amorphous InGaZnO4 of low density (4.75 g/cm³), O atom (bonded to 2 In and 2 Zn; 3.35 Å from the defect) at interstitial H (charge -1; as a hydroxyl; nearest metals In at 2.5 Å, Zn at 2.5 Å, In at 2.8 Å, Ga at 2.9 Å and In at 3.0 Å) / LAK on r2SCAN geometries (remark: such values missed their lab check; a learned potential made the glass; metals trap two of the electrons, and in HSE06 such forms are almost never as stable as charge +1) / NQCC C_Q for ¹⁷O -1.67 MHz